First-principles data

Compound; Space group; Case; Method; Remark; Result
Ir(acac)(CO)2 + PH3 → IrH(acac)(PH2)(CO)2 (gas-phase oxidative addition); -; acac: acetylacetonate; transition-state theory with Eckart tunneling on PW6B95-D3(BJ)//ωB97X-D3(BJ); "the same calculation in ωB97M-V missed its lab check on rates; may be far slower at low pressure"; "decadic logarithm of the reaction rate constant in cm³ per molecule per second at 100 °C in the high-pressure limit -26.4; decadic logarithm of the reaction rate constant in cm³ per molecule per second at 200 °C in the high-pressure limit -23.7; decadic logarithm of the reaction rate constant in cm³ per molecule per second at 300 °C in the high-pressure limit -21.8; decadic logarithm of the reaction rate constant in cm³ per molecule per second at 400 °C in the high-pressure limit -20.5"
gaseous GaMe2(CH2tBu); -; name: dimethyl(neopentyl)gallium; G0W0@ωB97X-D3(BJ)//ωB97X-D3(BJ); not checked against measurements; "negative of the energy of occupied level 14 relative to vacuum, counted from the highest, degenerate levels grouped 25.3 eV; negative of the energy of occupied level 15 relative to vacuum, counted from the highest, degenerate levels grouped 25.6 eV"
Si(110), with one H on each top Si atom; -; etch step (*Si)(*SiH)2SiH → the surface without it + SiH2(g) (SiH2 leaving, with its neighbour's H), 1.25 nm² cell; rev-vdW-DF2//r2SCAN+rVV10; "r2SCAN+rVV10 missed its lab check on desorption; for the first to leave a perfect terrace"; ΔE for the reaction giving separated products 5.21 eV
hydroxylated (0001) surface of α-Al2O3 with a bridging OH density of 15.3 nm⁻²; -; "O atom (in Cl2OV; bonded to V; accepting an H bond from O) of the adsorbed product of the step O-H* + VOCl3 → O-VOCl2* + HCl, coverage 0.73 per nm²"; PBEsol ΔSCF on r2SCAN+rVV10 geometries; "its lab check passed, but had no case like this; the product may have lower forms; less sure, as electrons probably drifted into a level that the hole pulls down"; "O 1s binding energy (referenced to the vacuum level of the adsorbate-free surface, calibrated to one measured line) 535.00 eV; ΔE_B(O 1s) relative to the substrate line 0.66 eV"
hydroxylated monoclinic HfO2(001), with 7.6 bridging OH per nm²; -; "surface O atom (bonded to 2 Hf, and to Al of the adsorbate; 0.6 Å below the adsorbate-free surface's top heavy atom) beside the adsorbed product of the step O-H* + AlMe2Cl → O-AlMeCl* + CH4, coverage 0.95 per nm²"; r2SCAN ΔSCF on r2SCAN+rVV10 geometries; "its lab check passed, but had no case like this; the product may have lower forms"; "O 1s binding energy (referenced to the vacuum level of the adsorbate-free surface, calibrated to one measured line) 535.26 eV; ΔE_B(O 1s) relative to the substrate line -0.04 eV; initial-state component of the O 1s binding energy shift with respect to the substrate line -0.40 eV; core-hole screening contribution to the O 1s BE shift relative to the substrate signal 0.36 eV"
wurtzite GaN; P63mc; P on N's site next to interstitial F, charge -1, Cs symmetry, local vibrational mode: the 9th highest of 9, mainly a stretch of Ga-F, in a phonon gap; r2SCAN; the structure may be metastable in r2SCAN; "fraction of the mode's kinetic energy localized on the defect's F atom 0.25; mode KE fraction on one Ga at 1.95 Å from defect F (higher of 2 values) 0.05; mode KE fraction on one Ga at 1.95 Å from defect F (lower of 2 values) 0.04; kinetic energy distribution (KED) fraction for one gallium atom 2.12 Å from the defect's fluorine 0.04; polar angle θ of the displacement relative to c (defect F) 58 degrees"
non-crystalline In–Ga–Zn oxide with [In]:[Ga]:[Zn] = 2:3:1; -; "Ga atom (bonded to 4 O; 3.04 Å from the defect) at interstitial H (charge -1; as a hydroxyl; nearest metals Zn at 2.4 Å, Ga at 2.6 Å, In at 2.7 Å, In at 2.8 Å and Ga at 3.0 Å)"; HSE06 on r2SCAN geometries; "such values missed their lab check; a learned potential made the glass; it may ionize in a larger cell; metals trap two of the electrons, and in HSE06 such forms are almost never as stable as charge +1"; C_Q(⁷¹Ga) 25.3 MHz
β-Si3N4; P63/m; Mg on Si's site next to Ti on Si's site, net spin 1 μB at charge +1 and 0 μB at charge 0; HISS; "from an extrapolated curve; such values missed their lab check"; "Franck–Condon relaxation energy in charge state +1 after a vertical transition from charge state 0 0.91 eV; S_HR in charge state +1, from the geometry of charge state 0 13"